Simulation summary

short-circuited Al/BaTiO3/Al heterostructure (tetragonal P4mm film, all layers (001)-oriented), 16 cation planes thick, ending in TiO2 below and BaO above, fcc Al strained to fit the film, abrupt single-domain model, polarized toward the top interface, polarity named as it started | PBEsol on r²SCAN+rVV10 geometries (remark: not checked against measurements; the film lost most of its polarization as it relaxed; an electrode reconstructed; carriers spilled into the film in r2SCAN+rVV10, so barriers and fields reflect a pinned band edge, not the interface; rough, as the potential in the film isn't linear) | electric field across the film thickness (negative when opposing the polarisation) -1.3 MV/cm
SiO2 on Si(001), Si atom (bonded to 1 N at 1.82 Å and 3 Si at 2.35 to 2.43 Å; bonded to the added N; 5.0 Å into the Si from the interface) at N on Si's site with added H (charge 0; 3.5 Å into the Si from the interface) in a stack | PBEsol ΔSCF on HSE06 geometries (remark: atoms' shifts narrowly missed their lab check; one small model of the interface; the frozen core made Si's shifts 12% too large in test molecules) | Si 2p CLS vs. the average BE inside defect-free Si 0.85 eV | Si 2p initial-state shift with respect to the average binding energy in the interior of the silicon without the defect 0.76 eV | final-state contribution to the Si 2p core-level shift relative to the mean line inside defect-free Si 0.09 eV
lithium niobate (space group R3c, rhombohedral), LiNbO3-type, uniaxial compression along [10-10], other stress components relaxed | DFT-r2SCAN (remark: past the first instability in r2SCAN) | Li-O bond length (most elongated or least shortened bond) under a compressive strain of 18% 2.186 Å | Li-O bond length (most elongated or least shortened bond) under a compressive strain of 20% 2.254 Å | Li-O bond length (most elongated or least shortened bond) under a compressive strain of 21% 2.325 Å | Li-O bond length (most elongated or least shortened bond) under a compressive strain of 22% 2.407 Å
m-hafnium oxide, interstitial H atom neighboring a La substitutional on Hf, charge -1, spin 1/2, about C1 symmetry, nucleus: O with 4 Hf at 2.09 to 2.38 Å, 2.18 Å from the atom with the most spin | r²SCAN on HSE06 geometries (remark: this charge is never the stable one) | electric quadrupole interaction constant eQV_zz/h of O-17 0.93 MHz | Voronoi spin population of the atom 0.074 electrons
clean Cu(111) vs. SiOCH modelled as methylated a-SiO2 with 2.8 Si-CH3/nm² and 1.4 OH/nm², initial uptake of (2,4-dimethylpentadienyl)(ethylcyclopentadienyl)ruthenium after the inhibitor bis(dimethylamino)dimethylsilane (100 Pa; a layer with a one-molecule gap in each cell wherever it stays, which leaves SiOCH with none), precursor gas at 10 Pa | transition-state theory on rev-vdW-DF2//r²SCAN+rVV10 (no better than guessing on published processes) (remark: this method missed its lab check on sticking probabilities; first steps on ideal surfaces, not a film's selectivity; one patch of a glass that a learned potential made; the slab may have a lower form; this approach missed its lab check on selectivity; uptake on Cu(111) may be too high; uptake on SiOCH may be too low) | log10 of the uptake selectivity for Cu(111) over SiOCH (ratio of rates) at 250 °C 3.9 | log10 of the uptake selectivity for Cu(111) over SiOCH (ratio of rates) at 350 °C 3.1
interstitial H in amorphous Ga-Zn oxide (Ga:Zn = 1:1) | DFT-r2SCAN (remark: a learned potential made the glass; not checked against measurements; the RPA puts such levels lower in energy; some of its traps are shallow in r2SCAN, and may ionise in a larger cell) | standard deviation of the (+1/-1) charge transition level over sites 0.13 eV | std. dev. of ε(+1/-1) across sites, each charge state taken after any hop to lower energy 0.13 eV
a-In-Zn-O (cation ratio In:Zn = 5:1), In atom (neighbours O at 2.01, 2.10, 2.18, 2.22 and 2.22 Å; nearest metal Zn at 2.99 Å; 5.12 Å from the defect) at an O vacancy (charge +1; the missing O was bonded to 3 In; nearest metals In at 2.3 Å, In at 2.4 Å, In at 2.8 Å, In at 3.0 Å and In at 3.2 Å) | DFT-r2SCAN (remark: not checked against measurements; a learned potential made the glass; it may ionize in a larger cell; this method's Ga and In couplings were 30 to 70% too small in two measured radicals; the isotropic part lacks core polarization; this form is never the stable one in HSE06) | isotropic ¹¹⁵In HFCC 103 MHz | smallest-magnitude eigenvalue of the In-115 hyperfine matrix 101 MHz | principal value of A(¹¹⁵In) with the second-largest magnitude 102 MHz | principal value of A(¹¹⁵In) with the largest magnitude 106 MHz
wurtzite Al0.75Sc0.25N with La on 16.7% of the cation sites, stress-free, one quasi-random Al28Sc12La8N48 cell, single domain | r²SCAN+rVV10 (remark: not checked against measurements) | piezoelectric coefficient e33 1.99 C/m2 | piezoelectric coefficient e31 -0.68 C/m2 | piezoelectric coefficient e15 -0.56 C/m2 | clamped-film piezoelectric coefficient e31,f -1.74 C/m2
Y3Rh2Si3 (space group Cmcm), r2SCAN structure, axes a < b < c | DFT-HSE06 | specific Sharvin conductance, (111) plane 0.300 ×10¹⁵ S/m²
*SiH2Br2 → *SiHBr2 + *H on TaSi2(10-12) (Si-terminated) | rev-vdW-DF2 (remark: it probably has a faster way to split) | r(Si···H) of the scissile bond in the transition structure 1.99 Å | imaginary frequency of the transition state (magnitude, rigid slab) 379 1/cm | total net Bader charge of the adsorbed species in the TS geometry -0.75 e | zero-point vibrational energy correction to the forward reaction barrier -0.05 eV
Ga (single atom) / free-standing pristine 1L 1T-ZrS2, at its adsorption site | r²SCAN+rVV10 | Bader charge on the Ga atom 0.70 e | closest Ga–S distance 2.65 Å
Cl-covered AlN(10-10) at a coverage of 8.6 Cl atoms/nm², starting from the clean surface, removal of one surface atom as AlCl3(g), A = 0.93 nm² per surface cell | RPBE//r²SCAN+rVV10 (remark: not checked against measurements; a rebuilt layer, which a real surface needn't reach; an upper bound) | E_rem, lowest value among the sites found, any ligands sourced from the surface -0.98 eV
Co(0001) with adsorbed C2H4 and no other surface species or termination layer, non-dissociative adsorption, θ = 1.19 nm⁻² | RPBE (remark: the same calculation in r2SCAN+rVV10 missed its lab check) | adsorption energy E_ads (negative = exothermic) -0.26 eV
amorphous phase of InGaZnO4 (3 K/ps quench), Zn atom (bonded to 4 O at 1.90 to 1.97 Å), pristine, quenched model 2 | LAK on r²SCAN geometries (remark: such values missed their lab check; a learned potential made the glass) | zinc-67 quadrupolar coupling C_Q -13.8 MHz
interstitial H in non-crystalline In-W oxide of metal ratio In:W = 14:1, model 1 (156 atoms/cell), Fermi level at E_C, reservoir ½H2 | HSE06 (relaxed in HSE06) (remark: a learned potential made the glass; not checked against measurements; includes a lasting rearrangement of the glass) | formation energy of a hydroxyl with two nearby trapped electrons at the most stable site in charge state -1 0.42 eV
zinc-blende Ge0.5Si0.5, Ta substitutional on Ge | DFT-r2SCAN | net atomic charge of Ta from Bader analysis, defect charge state +1 0.91 e | net atomic charge of Ta from Bader analysis, defect charge state 0 0.95 e | net atomic charge of Ta from Bader analysis, defect charge state -1 0.89 e
SrTiO3 perovskite with 1 Mg on Ti sites and 1 oxygen vacancy per 8 f.u., unstressed, most stable arrangement identified, Pm space group, pseudo-cubic notation with a ≤ b ≤ c | DFT (LDA) (remark: not checked against measurements) | unit cell parameter a 3.845 Å | b 3.854 Å | lattice parameter c 3.874 Å | volume per formula unit 57.41 Å^3 | mean bridging-anion bond angle between neighbouring octahedra 170.6 degrees
formation of GaF(OH)2(H2O) and Sn(OH)4 from HF and Sn(OH)3(OGa(OH)2(H2O)) in an aqueous medium, 1 M undissociated species in pure water, implicit solvent only | ωB97M-V/SMD//B3LYP-D4 (remark: checked against only a few measurements; the continuum hydrates HF too weakly) | G(products) − G(reactants) at 25 °C -43.5 kJ mol⁻¹ | ΔE_rxn (electronic) -18.3 kJ mol⁻¹
a-In-Ga-O (cation ratio In:Ga = 1:5), Ga atom (bonded to 4 O; 3.77 Å from the defect) at an O vacancy (charge +2; the missing O was bonded to 3 Ga; nearest metals Ga at 2.0 Å, Ga at 2.1 Å, Ga at 2.5 Å, In at 3.0 Å and Ga at 3.3 Å) | DFT-r2SCAN (remark: not checked against measurements; a learned potential made the glass; without the cell's charged background, about 0.2 eV higher per unit of positive charge; with the core hole its sign may differ) | ΔE_B(Ga 1s, initial state) with respect to the pristine-film Ga average 0.05 eV | initial-state chemical shift of the Ga 1s XPS binding energy from the same atom's defect-free value 0.15 eV
formation of adsorbed Cp and H from adsorbed cyclopentadiene on the Al3Ta(110) slab terminated by aluminum | harmonic transition-state theory on rev-vdW-DF2 (remark: this method missed its lab check on barriers) | log10 of the forward rate constant in s⁻¹ at 200 °C 9.0 | log10 of the forward rate constant in s⁻¹ at 300 °C 9.8 | log10 of the forward rate constant in s⁻¹ at 400 °C 10.4 | log₁₀ of the surface reaction probability per collision from the gas phase at 300 °C -0.3
Mo(CO)6–graphene adsorption complex (freestanding sheet), non-dissociative adsorption, θ = 0.77 nm⁻² | r²SCAN+rVV10 | net QTAIM charge of the adsorbate -0.02 e | adsorbate-induced work-function shift, Δφ 0.02 eV
bcc W(110)/Si/bcc W(110) junction with 7 Si atoms per nm², stack given from the bottom upwards, close-packed rows aligned | DFT-r2SCAN (remark: an idealized interface; a lower structure may exist) | σ_Bader(Si) -2.7 e/nm²
vacuum-separated ZrO2 (-101) slab containing 8 cation layers and constructed from the monoclinic structure (space group P21/c), H2O coverage of 2 per 35 Å² on each side | r²SCAN+rVV10 (remark: not checked against measurements) | mean cation–anion bond length in cation layer 1 (numbered from the surface, average of the two faces) 2.125 Å | mean cation–anion bond length in cation layer 2 (numbered from the surface, average of the two faces) 2.144 Å | mean cation–anion bond length in cation layer 3 (numbered from the surface, average of the two faces) 2.143 Å | mean cation–anion bond length in cation layer 4 (numbered from the surface, average of the two faces) 2.143 Å
amorphous form of Ga2O3, Ga atom (bonded to 5 O at 1.87 to 2.14 Å), pristine, quenched model 3 | r²SCAN with semicore states (remark: such values missed their lab check; a learned potential made the glass) | ⁷¹Ga quadrupolar coupling constant C_Q -19.4 MHz
h-BN-like AlN constrained to flat layers with 8.33% cation-site Y forming continuous columns along [0001], no applied stress or strain, modeled with an Al44Y4N48 cell | DFT-r2SCAN (remark: not checked against measurements) | energy relative to the wurtzite phase 295.9 meV per formula unit
InP (space group F-43m), extrinsic stacking fault on (111) | LDA on r²SCAN geometries (remark: not checked against measurements) | fault energy per unit area 21.3 mJ/m²
ordered Hf0.5Zr0.5O2 (space group Cmmm, orthorhombic), Ti substitutional on Zr | DD-RSH-CAM | shortest Ti–O bond length, q = +2 1.83 Å | titanium displacement from the lattice site in the +2 charge state 0.31 Å | shortest Ti–O bond length, q = +1 1.84 Å | titanium displacement from the lattice site in the +1 charge state 0.23 Å | shortest Ti–O bond length, q = 0 1.96 Å | titanium displacement from the lattice site in the 0 charge state 0.03 Å
Si(100)-(2×1), with one H on each dimer atom, etch step (*Si)2(*SiH)SiH + F2(g) → (*Si)2(*SiH)SiF + HF(g) (F2 replacing H), 1.18 nm² cell | r²SCAN+rVV10 (remark: this method missed its lab check on barriers; a lower path may exist; no saddle was found) | ΔE‡ relative to the initial state 0.00 eV | effective activation energy E_a,eff (largest uphill climb from any state to a later one, desorption included) 0.39 eV
iridium (space group Fm-3m, cubic), N–N interstitial–interstitial complex, 2.71 Å pair in a 108-site cell, 4 Ir in the first shell of each N, 1 host atom common to both | PBEsol on rescaled r²SCAN geometries (remark: not checked against measurements; the interaction reaches far, so further shells and periodic images may matter) | binding energy (positive for attraction) -0.167 eV
OH-terminated amorphous Al2O3 (7.2 OH nm⁻²), reaction MoCp2H2 → MoH(C5H5)2* + H* (MoCp2H2 = bis(cyclopentadienyl)dihydridomolybdenum), 1.11 nm² slab cell, gas phase at 10 Pa | transition-state theory on rev-vdW-DF2//r²SCAN+rVV10 (remark: this method missed its lab check on sticking probabilities; one patch of a glass that a learned potential made; the slab has a lower form; with estimated vibrations) | log10 of the rate constant from the adsorbed state in s⁻¹ at 250 °C -5.7
aqueous Si-O scission with the HF/H3O⁺ pair as the etchant (SiF3-OSi(OH)F2 cluster for SiO2), 3 more waters included explicitly, 1 mol dm⁻³ etchant with its components already associated, proceeds associatively | LC-ωPBE-D3(BJ)/SMD//B3LYP-D4 (remark: this method missed its lab check) | reactant-complex free energy at 25 °C, referenced to the free reactants 29.2 kJ mol⁻¹ | Gibbs free energy of the first transition state (Si-F bond formation) relative to the separated reactants at 25 °C 44.7 kJ mol⁻¹ | Gibbs free energy of the first intermediate (adduct) relative to the separated reactants at 25 °C 19.5 kJ mol⁻¹ | Gibbs free energy of TS2 (Si–O bond formation) relative to the separated reactants at 25 °C 37.3 kJ mol⁻¹ | Gibbs energy ΔG of the 2nd intermediate (addition complex) relative to the infinitely separated reactants at 25 °C 27.9 kJ mol⁻¹ | Gibbs free energy change for forming the third intermediate (adduct) from the isolated reactants at 25 °C 32.1 kJ mol⁻¹
a-Si3N4 with 4.3 NH2/nm² and 4.3 NH/nm², HfCl4 adsorbed on a full inhibitor layer of hexafluoroacetylacetone (enol) (bound by Hhfac + NH2* → C5HO2F6* + NH3; 1.7 per nm²), 1.16 nm² slab cell, gas phase at 10 Pa | transition-state theory on HSE06-D3(BJ)//r²SCAN+rVV10 (remark: not checked against measurements; one patch of a glass that a learned potential made; the slab has a lower form; with estimated vibrations) | common logarithm of the fraction of sites occupied by the intact molecule at equilibrium at 250 °C, disregarding reactions -6.6